Simulation summary

DFT-r2SCAN predicts that N_i–V_Ni in Ni3Si (Pm-3m, no. 221) (remark: not checked against measurements) has a formation energy above that of the most favorable N site, at the Ni-rich extreme where the formation energy of a native defect falls to zero of 0.84 eV, a formation energy above that of the most favorable N site, at the Si-rich extreme where the formation energy of a native defect falls to zero of 0.32 eV and a formation energy relative to the most stable N site, at the midpoint of the chemical potential range of 0.58 eV.
RPBE gives N_i–V_Al in Ni2Al3 (P-3m1, no. 164) (vacancy on the 2d Al site) (remark: not checked against measurements; a lower pair with a displaced host atom isn't counted; only metastable, as the same atoms are lower as a pair) a formation energy above that of the most favorable N site, at the Ni-rich extreme where the formation energy of a native defect falls to zero of 1.89 eV, a formation energy above that of the most favorable N site, at the Al-rich extreme where the formation energy of a native defect falls to zero of 3.31 eV and a formation energy relative to the most stable N site, at the midpoint of the chemical potential range of 2.56 eV.
DFT-r2SCAN predicts that N_i–V_Ni in Al3Ni (Pnma, no. 62) (remark: not checked against measurements; a lower pair with a displaced host atom isn't counted) has a formation energy above that of the most favorable N site, at the Al-rich extreme where the formation energy of a native defect falls to zero of 0.00 eV, a formation energy above that of the most favorable N site, at the Ni-rich extreme where the formation energy of a native defect falls to zero of 1.15 eV and a formation energy relative to the most stable N site, at the midpoint of the chemical potential range of 0.17 eV.